reaction RuCp2* → Ru(cyclo[CCHCHCHCH])(Cp)* + H* on Ru(0001) precovered with 7.5 H per nm², slab area 1.59 × 10⁻¹⁴ cm² per cell by harmonic transition-state theory on rev-vdW-DF2 (remark: this method missed its lab check on clean surfaces' barriers; may be too fast, as any rise to the separated fragments isn't counted) -> 200 °C forward rate constant, log10(k/s⁻¹) 11.8, 300 °C forward rate constant, log10(k/s⁻¹) 12.0, 400 °C forward rate constant, log10(k/s⁻¹) 12.1
the reaction Mo(CH2CHCH2)Cp(CO)2* → Mo(cyclo[CCHCHCHCH])(CH2CHCH2)(CO)2* + H* on Mo(321) by harmonic transition-state theory on r²SCAN+rVV10//rev-vdW-DF2 (remark: the same calculation in rev-vdW-DF2 missed its lab check on barriers; a lower path, on which other bonds change too, may exist; the barrier may be far too high, as the path may not begin at the reactant's lowest pose) -> 200 °C forward rate constant, log10(k/s⁻¹) -11.3, 300 °C forward rate constant, log10(k/s⁻¹) -6.8, 400 °C forward rate constant, log10(k/s⁻¹) -3.7, log10 of the backward rate constant in site⁻¹ s⁻¹ at 300 °C and unit coverages -18.5, common logarithm of the reaction probability per molecule striking the surface from the gas at 300 °C 0.0